formula, space group, case, theory, result
gamma-GaSe, -, "neutral vacancy on the gallium sublattice, 3a position, fractional coordinates 0, 0, 0.1, gallium-rich environment", r2SCAN+rVV10, formation energy 2.58 eV
AlN, Fm-3m, "interstitial nitrogen, in the growth limit that most favours this defect", r2SCAN with HSE06 band edges, formation energy with Fermi level in mid gap 5.92 eV
C11H13ClN2O2, P2_1, "vacancy on the nitrogen sublattice, Wyckoff position 2a (0.15, 0.18, 0.61)", r2SCAN+rVV10 with HSE06 band edges, zero phonon line (hole capture at charge -1) 3.10 eV; relaxation energy (hole capture at charge -1) 0.72 eV; emission peak if radiative (hole capture at charge -1) 2.37 eV; emission width at 300 K (hole capture at charge -1) 0.67 eV
Ti4CO5, C2/m, "(001) surface, ending in half a plane of O over O and Ti", r2SCAN+U, surface energy 0.84 J/m2